Task: estimate the HSE06 on r2SCAN geometries result for an O atom (bonded to 3 In and 1 Ga; 3.53 Å from the defect) at an O vacancy (charge 0; the missing O was bonded to 1 In, 1 Ga and 1 Zn; nearest metals Zn at 1.3 Å, Ga at 2.0 Å, In at 2.4 Å, Ga at 3.2 Å and Ga at 3.5 Å) in non-crystalline InGaZnO4 formed by cooling at 270 kelvin per picosecond (remark: such values missed their lab check; a learned potential made the glass).
Answer: electric quadrupole coupling constant C_Q of the O-17 nucleus 3.02 MHz